crystal, symmetry, system, functional, remark, electron work function [eV]
Pd5In2Ge, Pbam, "(100) surface, 11.2 Å film", GGA-PBEsol, -, 4.5
monoclinic intermetallic FeIr₂Ni₈(110) surface, C2/m, film 10.3 angstroms in thickness, r2SCAN meta-GGA, doubtful, 4.7
monoclinic zirconium cobalt germanide Zr₂CoGe(001) surface, P2₁/m, film 13.7 angstroms in thickness, r2SCAN+rVV10, -, 2.9
TlSe-type In₀.₅Ga₀.₅Se(100) surface, I4/mcm, film 8.1 angstroms in thickness, r2SCAN+D3(BJ)-ATM, -, 5.1
cubic intermetallic PtCu₂Al(110) surface, F4̄3m, film 4.2 angstroms in thickness, r2SCAN+SOC, -, 4.8
orthorhombic intermetallic LaIrIn₂(010) surface, Cmcm, film 15.3 angstroms in thickness, r2SCAN meta-GGA, -, 3.1
Ni3Fe, P4/nmm, "(100) surface, 7.3 Å film", SOGGA, -, 4.4
orthorhombic intermetallic MnFe₂(001) surface, Fmmm, film 11.9 angstroms in thickness, DFT-LDA, -, 4.9
Hf5C4N, I4/m, "(001) surface, 4.6 Å film", r2SCAN meta-GGA, -, 2.7
hexagonal intermetallic BaCu₂Al(101̄0) surface, P6₃/mmc, film 7.4 angstroms in thickness, r2SCAN meta-GGA, -, 3.0
cubic intermetallic BaMg₃(110) surface, Fm3̄m, film 5.5 angstroms in thickness, GGA-PBEsol, -, 2.6
hexagonal intermetallic V₃Zn₃Al(0001) surface, P6₃/m, film 4.3 angstroms in thickness, r2SCAN meta-GGA, -, 4.6
V2MoO6, P42/mnm, "(100) surface, 7.0 Å film", r2SCAN meta-GGA, -, 5.9
Ru4PdSi5, P4/mmm, "(110) surface, 4.1 Å film", HISS, -, 4.8
NbNiAl2, P4/mmm, "(110) surface, 10.1 Å film", r2SCAN meta-GGA, -, 4.4
tetragonal intermetallic Mn₄RhCo₃(100) surface, I4/mmm, film 6.1 angstroms in thickness, r2SCAN+rVV10, -, 4.4